## Tl2MgNiCl6 [P-3m1]
r2SCAN+rVV10 results
maximum magnetic moment on an individual atom: 1.58 Bohr magnetons
magnetization: 0.00 T
lowest energy among non-FM spin configurations, referenced to FM: -4 meV per magnetic atom